First-principles data

r2SCAN+rVV10 run on a shorted capacitor of tetragonal (P4mm) BaTiO3 (001) between Cr(001) electrodes, 17 cation planes thick, ending in BaO, bcc Cr strained to fit the film, abrupt single-domain model, polarity named as it started, planes counted from the interface that the polarization points away from (remark: not checked against measurements; the film lost most of its polarization as it relaxed) finished: N(E_F) in cation plane 13 = 0.012 per eV per cation, N(E_F) in cation plane 14 = 0.80 per eV per cation, N(E_F) in cation plane 15 = 0.0075 per eV per cation, N(E_F) in cation plane 16 = 0.41 per eV per cation, N(E_F) in cation plane 17 = 0.050 per eV per cation
r2SCAN+rVV10 run on tetragonal P4mm PbTiO3(001) ferroelectric capacitor with Al(001) electrodes under short-circuit boundary conditions, 17 cation planes thick, ending in PbO, fcc Al strained to fit the film, abrupt single-domain model, planes counted from the interface that the polarization points away from (remark: not checked against measurements) finished: N(E_F) in cation plane 13 = 0.00018 per eV per cation, N(E_F) in cation plane 14 = 0.0028 per eV per cation, N(E_F) in cation plane 15 = 0.0095 per eV per cation, N(E_F) in cation plane 16 = 0.049 per eV per cation, N(E_F) in cation plane 17 = 0.23 per eV per cation